DFT results

## Zn<sub>5</sub>RuSc [P4/mmm, no. 123]
DFT-PBEsol results
bulk modulus: 96 GPa

## IrGe [Pnma]
MACE-MPA-0 (machine-learned potential) results
bulk modulus: 168 GPa

## Zr<sub>3</sub>CN<sub>2</sub> [P6<sub>3</sub>/mmc, no. 194]
PET-OMat-S (machine-learned potential) results
bulk modulus: 225 GPa

## AsNO [Cc, no. 9], lattice fixed to that of PNO
DFT-r2SCAN results
bulk modulus: 78 GPa

## Fe<sub>3</sub>Si [Fm-3m, no. 225]
DFT-PBEsol results
bulk modulus: 228 GPa

## Zn<sub>2</sub>SrO<sub>3</sub> [Immm, no. 71]
rigid-ion Morse (force field) results
bulk modulus: 125 GPa

## In<sub>2</sub>SiO<sub>5</sub> [Pnma, no. 62]
MACE-MPA-0 (machine-learned potential) results
bulk modulus: 115 GPa

## Sn<sub>4</sub>ReTa<sub>3</sub>W<sub>4</sub> [Amm2, no. 38]
PET-OMat-S (machine-learned potential) results
bulk modulus: 126 GPa

## AlFeSe<sub>3</sub> [Cmc2<sub>1</sub>, no. 36]
SevenNet-l3i5 (machine-learned potential) results
remark: doubtful: it relaxed to a cell whose proportions differ from the given one's by over 8%
bulk modulus: 37 GPa

## ordered Li<sub>4</sub>Sn<sub>0.5</sub>Si<sub>0.5</sub>O<sub>4</sub> [Amm2, no. 38]
MACE-MPA-0 (machine-learned potential) results
bulk modulus: 83 GPa

## Zr<sub>3</sub>CaSrO<sub>8</sub> [Cm, no. 8]
DFT-PBEsol results
bulk modulus: 116 GPa

## Au2GaSn2 [Cmc21]
SevenNet-l3i5 (machine-learned potential) results
bulk modulus: 50 GPa

## SrMnTeO6 [P312]
DFT-r2SCAN results
bulk modulus: 110 GPa

## Al<sub>4</sub>Li<sub>3</sub>La<sub>2</sub>Mg [P-4m2, no. 115], lattice fixed to that of MgLa<sub>2</sub>Zn<sub>3</sub>Al<sub>4</sub>
PET-OMAD-S (machine-learned potential) results
bulk modulus: 54 GPa

## NbCuO<sub>3</sub> [C2/m, no. 12]
DFT-r2SCAN results
bulk modulus: 55 GPa

## Ni3AgCu2Al2 [Pmmm], on the lattice of Pt3AgCu2Al2
DFT-r2SCAN results
bulk modulus: 75 GPa

## MgZr3P [Pm-3m]
DFT-r2SCAN results
bulk modulus: 99 GPa

## Sr<sub>3</sub>Ga<sub>3</sub>Ge<sub>2</sub>TaO<sub>14</sub> [P321, no. 150]
DFT-PBEsol results
bulk modulus: 98 GPa

## ordered CsCaP<sub>0.5</sub>As<sub>0.5</sub> [P4mm, no. 99], lattice fixed to that of Cs<sub>2</sub>Sr<sub>2</sub>PAs
DFT-r2SCAN results
bulk modulus: 13 GPa

## ZnIn2GeAs4 [I-42m]
DFT-PBEsol results
bulk modulus: 61 GPa

## IrSbTe [Pmn2<sub>1</sub>, no. 31]
DFT-PBEsol results
bulk modulus: 131 GPa

## Pt<sub>3</sub>Co<sub>2</sub>IrMo<sub>2</sub> [Pmm2, no. 25]
DFT-PBEsol results
bulk modulus: 280 GPa

## PbCu<sub>2</sub>Se<sub>2</sub>Te [Imm2, no. 44]
PET-MAD-S 1.6 (machine-learned potential) results
bulk modulus: 53 GPa

## WHf<sub>2</sub>In<sub>4</sub>O<sub>12</sub> [P1, no. 1]
PET-MAD-S 1.6 (machine-learned potential) results
bulk modulus: 187 GPa